Relaxed structures from a DFT study of the reaction O-GaEt2* + O3 → O-GaEt(CH2CH2-OOOH)* (oxidant's insertion; following O-H* + GaEt3 → O-GaEt2* + C2H6; the grafted Ga is bonded to one O and one OH of the surface) on α-cristobalite SiO2(101) with 4.9 single silanols per nm²

They can include metastable forms and reference structures, such as a clean host or a free molecule. Learned potentials proposed many of the starting structures, and made any amorphous part.

A slab (C4GaH25O67Si32), relaxed in r2SCAN+rVV10 with the first 40 atoms held:
129
Lattice="12.8567 0 0 -2.0524 12.6918 0 0 0 25" pbc="T T F"
H 7.08 2.814 6
H 3.353 5.987 6
H -0.375 9.16 6
H 8.755 12.333 6
H 1.73 0.184 6.474
H 10.859 3.357 6.474
H 7.132 6.53 6.474
H 3.405 9.703 6.474
O 5.86 1.102 7.332
O 2.133 4.275 7.332
O 11.262 7.448 7.332
O 7.535 10.621 7.332
Si 6.589 2.542 7.355
Si 2.862 5.715 7.355
Si -0.866 8.888 7.355
Si 8.264 12.061 7.355
Si 2.254 0.295 7.843
O 9.267 0.518 7.774
Si 11.383 3.467 7.843
O 5.539 3.691 7.774
Si 7.656 6.64 7.843
O 1.812 6.864 7.774
Si 3.929 9.813 7.843
O 10.941 10.037 7.774
O 0 2.816 7.898
O 9.129 5.989 7.898
O 5.402 9.162 7.898
O 1.675 12.335 7.898
Si 5.232 0.017 8.345
O 2.383 1.84 8.29
Si 1.505 3.19 8.345
O 11.512 5.013 8.29
Si 10.634 6.363 8.345
O 7.785 8.186 8.29
Si 6.907 9.536 8.345
O 4.058 11.358 8.29
O 7.806 2.577 8.414
O 4.078 5.75 8.414
O 0.351 8.923 8.414
O 9.481 12.096 8.414
Si 9.104 1.717 8.855
O 10.406 2.673 8.865
Si 5.378 4.892 8.854
O 6.681 5.848 8.864
Si 1.651 8.067 8.855
O 2.955 9.02 8.862
Si 10.779 11.239 8.853
O -0.775 12.194 8.863
O 5.251 0.67 9.82
O 1.513 3.824 9.826
O 10.64 6.991 9.832
O 6.948 10.185 9.815
O 8.905 1.136 10.353
O 5.189 4.33 10.358
O 1.469 7.509 10.362
O 10.574 10.677 10.352
O 5.482 8.494 11.192
Si 6.256 9.917 11.237
O 1.723 11.688 11.184
Si 4.559 0.409 11.251
O 0.04 2.177 11.258
Si 0.835 3.59 11.266
O 9.203 5.327 11.274
Si 9.976 6.752 11.279
O 5.213 11.111 11.548
O 3.561 1.628 11.604
O -0.168 4.813 11.593
O 8.954 7.959 11.615
Si 9.367 1.325 11.895
Si 5.648 4.535 11.899
Si 1.923 7.74 11.902
Si 11.056 10.875 11.888
O 10.844 0.73 12.141
O -0.33 10.266 12.112
O 7.118 3.929 12.159
O 3.4 7.143 12.17
O 9.467 2.887 12.286
O 5.756 6.099 12.289
O 2.036 9.302 12.284
O -1.685 12.44 12.286
O 5.728 0.406 12.379
Si 12.387 1.125 12.392
O 1.998 3.614 12.388
Si 8.669 4.285 12.405
O 11.14 6.789 12.403
Si 4.956 7.495 12.365
O 7.399 9.954 12.379
Si 1.211 10.696 12.378
Si 3.317 2.752 12.747
Si -0.39 5.93 12.75
Si 8.725 9.1 12.746
Si 4.986 12.219 12.701
O 8.316 0.507 12.829
O 4.592 3.745 12.836
O 0.876 6.934 12.84
O 9.999 10.087 12.828
O 5.229 8.244 13.794
O 1.444 11.468 13.762
O -0.259 1.815 13.853
O 8.899 4.946 13.874
H 6.139 8.181 14.124
H 4.941 10.468 14.105
O 4.643 11.392 14.093
O 2.951 2.052 14.167
H 9.807 4.922 14.204
O -0.722 5.196 14.165
O 8.337 8.411 14.17
H 0.615 1.707 14.25
H -0.351 4.319 14.311
H 3.449 1.27 14.428
H 8.827 7.633 14.451
H 5.758 1.626 14.695
H -0.015 11.635 14.655
H 2.791 8.815 14.815
Ga 2.586 11.302 15.267
O -0.527 11.597 15.505
H 6.946 0.836 15.717
C 5.952 1.286 15.715
C 2.746 9.404 15.732
O 0.305 9.515 16.086
C 4.894 0.305 16.222
H 3.917 0.793 16.314
H 5.995 2.18 16.342
H 3.665 9.205 16.29
O 0.416 11 16.33
H 1.349 7.922 16.54
C 1.54 9 16.568
H 5.139 0.003 17.247
H 1.661 9.286 17.621

A slab (C4GaH25O67Si32), relaxed in r2SCAN+rVV10 with the first 40 atoms held:
129
Lattice="12.8567 0 0 -2.0524 12.6918 0 0 0 25" pbc="T T F"
H 7.08 2.814 6
H 3.353 5.987 6
H -0.375 9.16 6
H 8.755 12.333 6
H 1.73 0.184 6.474
H 10.859 3.357 6.474
H 7.132 6.53 6.474
H 3.405 9.703 6.474
O 5.86 1.102 7.332
O 2.133 4.275 7.332
O 11.262 7.448 7.332
O 7.535 10.621 7.332
Si 6.589 2.542 7.355
Si 2.862 5.715 7.355
Si -0.866 8.888 7.355
Si 8.264 12.061 7.355
Si 2.254 0.294 7.843
O 9.266 0.518 7.774
Si 11.383 3.467 7.843
O 5.539 3.691 7.774
Si 7.656 6.64 7.843
O 1.812 6.864 7.774
Si 3.929 9.813 7.843
O 10.942 10.037 7.774
O 0 2.816 7.898
O 9.129 5.989 7.898
O 5.402 9.162 7.898
O 1.675 12.335 7.898
Si 5.232 0.017 8.345
O 2.383 1.84 8.29
Si 1.505 3.19 8.345
O 11.512 5.013 8.29
Si 10.634 6.363 8.345
O 7.785 8.186 8.29
Si 6.907 9.536 8.345
O 4.058 11.358 8.29
O 7.806 2.577 8.414
O 4.078 5.75 8.414
O 0.351 8.923 8.414
O 9.48 12.096 8.414
Si 10.774 11.24 8.836
Si 9.108 1.718 8.852
O 10.407 2.678 8.862
Si 5.377 4.892 8.856
O 6.68 5.847 8.864
Si 1.651 8.067 8.855
O 2.955 9.018 8.864
O -0.774 12.186 8.869
O 5.266 0.625 9.84
O 1.543 3.843 9.818
O 10.654 6.995 9.832
O 6.939 10.175 9.825
O 8.95 1.121 10.342
O 10.507 10.658 10.319
O 5.187 4.324 10.358
O 1.454 7.512 10.36
O 0.138 2.131 11.208
Si 4.649 0.368 11.309
Si 0.898 3.56 11.261
O 9.211 5.371 11.299
Si 10.025 6.766 11.298
O 5.55 8.492 11.271
Si 6.307 9.924 11.284
O 1.823 11.642 11.313
O 3.624 1.576 11.639
O -0.147 4.735 11.627
O 5.284 11.117 11.644
O 9.058 8.006 11.663
Si -1.74 10.858 11.791
Si 9.45 1.349 11.867
Si 5.688 4.506 11.89
Si 1.959 7.693 11.889
O -0.3 10.166 11.901
O 10.927 0.734 12.113
O 7.161 3.883 12.093
O 3.441 7.087 12.072
O 9.571 2.923 12.202
O -1.592 12.407 12.216
Si 12.478 1.095 12.346
O 5.805 6.067 12.293
O 5.821 0.406 12.422
O 2.063 3.58 12.38
Si 8.698 4.27 12.383
O 11.209 6.762 12.402
Si 4.979 7.45 12.379
O 2.042 9.232 12.359
O 7.489 9.956 12.39
Si 1.188 10.615 12.404
O 8.408 0.587 12.831
Si 3.38 2.717 12.759
O 4.648 3.715 12.846
Si -0.344 5.877 12.757
O 0.944 6.848 12.832
Si 8.812 9.134 12.794
Si 5.105 12.254 12.794
O 10.106 10.14 12.865
O -0.132 1.757 13.815
O 1.16 11.296 13.842
O 8.859 4.855 13.886
O 5.121 8.132 13.854
H 0.786 1.744 14.125
O 2.999 2.025 14.186
H 9.757 4.936 14.225
O -0.67 5.189 14.2
H -0.343 4.293 14.34
H 5.99 8.083 14.268
O 8.52 8.524 14.261
H 4.783 10.626 14.278
O 4.97 11.57 14.253
H 3.427 1.187 14.398
H 10.832 10.644 14.387
H 0.86 8.36 14.731
H 9.261 8.205 14.79
O -1.524 10.848 15.217
Ga 0.624 10.751 15.528
H 4.809 0.181 15.719
O 11.062 8.584 15.713
C 0.677 8.788 15.718
H -0.597 7.072 16.147
O 10.747 9.888 16.152
C -0.551 8.151 16.329
H 1.539 8.522 16.337
H 2.289 0.382 16.362
C 4.407 0.041 16.727
C 0.892 12.273 16.719
H 3.004 11.995 17.204
H 4.534 0.983 17.265
H -0.64 8.334 17.401
H 0.557 12.038 17.732
